{"formula": "RaMn₂O(AsO₄)₂", "sg": "C2, monoclinic", "xc": "r²SCAN+U", "calculated density [g/cc]": 4.99, "signed distance to the hull of all other phases (positive above) [meV/atom]": 23}
{"formula": "Hg₂SnSiAs₄", "sg": "I-4, tetragonal", "xc": "r²SCANh", "calculated density [g/cc]": 6.77, "signed distance to the hull of all other phases (positive above) [meV/atom]": 17}
{"formula": "Ti₃Ni₄Zn", "sg": "R-3m, rhombohedral", "xc": "r²SCAN", "calculated density [g/cc]": 7.14, "signed distance to the hull of all other phases (positive above) [meV/atom]": 30, "cohesive energy (E_coh) [eV/atom]": 4.65, "electronic DOS g(EF) [per eV per atom]": 0.78}
{"formula": "Au₂As₂P", "sg": "C2/m, monoclinic", "xc": "r²SCAN", "calculated density [g/cc]": 8.80, "cohesive energy (E_coh) [eV/atom]": 3.21}
{"formula": "YPb₃", "sg": "Pm-3m, cubic", "xc": "r²SCAN+rVV10", "calculated density [g/cc]": 10.48, "signed distance to the hull of all other phases (positive above) [meV/atom]": 13, "cohesive energy (E_coh) [eV/atom]": 3.80, "electronic DOS g(EF) [per eV per atom]": 0.64}
{"formula": "Tb₅Ga₂Bi₂", "sg": "Cmce, orthorhombic", "xc": "GGA-PBEsol", "calculated density [g/cc]": 9.33, "signed distance to the hull of all other phases (positive above) [meV/atom]": -7, "electronic DOS g(EF) [per eV per atom]": 0.90}
{"formula": "Li₂HfS₃", "sg": "C2/m, monoclinic", "xc": "r²SCAN", "calculated density [g/cc]": 4.49, "signed distance to the hull of all other phases (positive above) [meV/atom]": -55, "cohesive energy (E_coh) [eV/atom]": 4.80}
{"formula": "Sc₂BiSe", "sg": "R-3m, rhombohedral", "xc": "r²SCAN+rVV10", "calculated density [g/cc]": 6.75, "signed distance to the hull of all other phases (positive above) [meV/atom]": 47, "cohesive energy (E_coh) [eV/atom]": 4.73, "electronic DOS g(EF) [per eV per atom]": 0.51}